Calculations on tetragonal BaCaMnCoO₅ in No. 139 with DFT-PBEsol yield a magnetic moment per atom of 0.53 Bohr magnetons per atom.
With DFT-r2SCAN, we obtain for orthorhombic YbRuO₃ in No. 62 a magnetic moment per atom of 0.40 Bohr magnetons per atom.
With N12, we obtain for trigonal Co₃CuNi₂ in No. 156 (at the lattice parameters of Co₃PtNi₂) a magnetic moment per atom of 0.98 Bohr magnetons per atom.
With WC, we obtain for AgFeO2 in P63/mmc (spins up-up-down-down) a magnetic moment per atom of 0.00 Bohr magnetons per atom.
Calculations on tetragonal RuPt₄Ni₃ in No. 139 with BEEF-vdW yield a magnetic moment per atom of 0.43 Bohr magnetons per atom.
Calculations on tetragonal MnPd₆In in No. 123 with MS2 yield a magnetic moment per atom of 0.60 Bohr magnetons per atom.
With rVV10, we obtain for cubic TiVFeCo in No. 216 a magnetic moment per atom of 0.44 Bohr magnetons per atom.
With DFT-r2SCAN, we obtain for tetragonal PuNTe in No. 129 (biaxially strained by +3% in the (001) plane) a magnetic moment per atom of 1.14 Bohr magnetons per atom.
With DFT (LDA), we obtain for tetragonal Mn₂FePb in No. 123 a magnetic moment per atom of 1.87 Bohr magnetons per atom.
With DFT-r2SCAN, we obtain for KIn2TiCl6 in R3 (-2% uniaxial strain along [1-100]) a magnetic moment per atom of 0.10 Bohr magnetons per atom.
With DFT-r2SCAN, we obtain for Ag2CrGaO4 in C2/m a magnetic moment per atom of 0.00 Bohr magnetons per atom.
Calculations on cubic HfZrNiCo in No. 216 (at the lattice parameters of HfZrRuCo) with WC yield a magnetic moment per atom of 0.12 Bohr magnetons per atom.
Calculations on tetragonal WCo₂Pt in No. 139 (pressurized to 5 GPa) with optB88-vdW yield a magnetic moment per atom of 0.00 Bohr magnetons per atom.
Calculations on MgRuO4 in I41/a with DFT-r2SCAN yield a magnetic moment per atom of 0.32 Bohr magnetons per atom.
Calculations on hexagonal IrNi₅ in No. 189 (pressurized to 4 GPa) with v2-sregTM yield a magnetic moment per atom of 0.69 Bohr magnetons per atom.
With DFT-r2SCAN, we obtain for L12 VPd₃ (biaxially strained by -0.5% in the (001) plane) a magnetic moment per atom of 0.35 Bohr magnetons per atom.
Calculations on orthorhombic ScMnGe in No. 62 with MVS yield a magnetic moment per atom of 0.00 Bohr magnetons per atom.
Calculations on tetragonal MnNi₁₄Sn in No. 123 with DFT-r2SCAN yield a magnetic moment per atom of 0.76 Bohr magnetons per atom.
With LDA+SOC, we obtain for monoclinic MnAu₆Zn in No. 12 a magnetic moment per atom of 0.50 Bohr magnetons per atom.
Calculations on cubic ordered PuAs₀.₇₅P₀.₂₅ in No. 221 (biaxially strained by +0.5% in the (001) plane) with DFT-PBEsol yield a magnetic moment per atom of 2.49 Bohr magnetons per atom.
With LDA (VWN), we obtain for trigonal Ba₃FeSn₂O₉ in No. 164 (pressurized to 10 GPa) a magnetic moment per atom of 0.26 Bohr magnetons per atom.
With DFT-HSE06, we obtain for monoclinic Na₂AlVO₄ in No. 10 (remark: not the ground state) a magnetic moment per atom of 0.00 Bohr magnetons per atom.
With DFT-r2SCAN, we obtain for orthorhombic IrTl₂PO₈ in No. 65 a magnetic moment per atom of 0.13 Bohr magnetons per atom.
With DFT-HSE06, we obtain for hexagonal Pd₃Ni₁₃ in No. 187 (pressurized to 10 GPa) a magnetic moment per atom of 0.79 Bohr magnetons per atom.